First-principles data

Q: What does DFT-HSE06 give for an As-vacancy defect close to the HfO2-on-InAs(001) interface (InAs termination: In) (1.9 Å into the InAs from interface 1, the upper cation-terminated (001) face of InAs against HfO2, at a site bonded to 4 In) (remark: one site in one model; not converged with the cell's size; this method missed its lab check; includes rebonding)?
A: The ΔQ = (Σ mi ΔR_i²)^½ between charge states +3 and +1 is 19.0 amu^½ Å.

Task: estimate the r2SCAN + one-dimensional multiphonon theory with HSE06 coupling result for the As_In defect in zinc blende InP [F-43m] (net spin 0 μB at charge +2 and 1 μB at charge +1) (remark: from an extrapolated curve; other routes probably dominate; such values missed their lab check badly, and real capture can be far faster).
Answer: σn (direct multiphonon, 300 K, q = +2) 1.1e-15 cm²

Task: estimate the RPBE ΔSCF on r2SCAN+rVV10 geometries result for a C atom (bonded to 3 H and O; one of 2 alike) of intact adsorbed SiMe2(OMe)2 on bare Cu(111) slab (coverage 1.14 per nm²) (remark: not checked against measurements; the hole is probably overscreened in this small cell).
Answer: core-level C 1s binding-energy shift (relative to C bonded to 3 H and O in gaseous SiMe2(OMe)2, after adding the adsorbate-free surface's work function) -0.77 eV

Task: estimate the DD-r2SCAN result for a V_Si-P_Si pair in low quartz (SiO2) (net spin 0 μB at charge -1 and 1 μB at charge -2) (remark: a lower electronic state was found; one charge is never the lowest (negative U); such values missed their lab check).
Answer: Franck-Condon photoionization energy for electron release from charge -2 8.80 eV and Eem^vert (h⁺ capture, initial q = -2) 1.78 eV

Q: What does RPBE//rev-vdW-DF2 give for SiCl4(a) → SiCl3(a) + Cl(a) on Si-terminated t-WSi2(112) predosed to a coverage of 6.4 Br atoms/nm² (1.24 nm² cell) (remark: the layer has a lower arrangement that the search missed; the surface itself rearranges; counts from the reactant's rearranged layer; the top may be too high, as its layer is in a higher form than the reactant's)?
A: The transition-state level on the energy profile, with the gas-phase reactant as zero is 3.56 eV.

Task: estimate the r2SCAN with HSE06 band edges result for an erbium substitutional on carbon in CN₄Si₂ [Aea2] (remark: the carriers may be the host's own; such peaks were too low in GaN; this method missed its lab check on levels).
Answer: vertical emission energy for radiative electron capture by the 0 state 1.71 eV

Q: What does DD-PBE0 on r2SCAN geometries give for interstitial Sr in a-Si:H with 10 at.% H (charge +2, Fermi level at mid-gap, mean over cells' lowest sites) (remark: not checked against measurements; a learned potential made the glass; the glass settled further in some cells)?
A: The formation energy with μ_Sr set to the energy of an isolated Sr atom is -2.98 eV.

Q: What does optB88-vdW//rev-vdW-DF2 give for the reaction CpH* → (Cp)* + H* on Ni-terminated δ-Ni2Si(100) (axes b < a < c) precovered with 15.3 Si per nm² (1.05 nm² cell) (remark: not checked against measurements; the surface itself rearranges)?
A: The ΔE_rxn (species adsorbed separately) is 0.00 eV.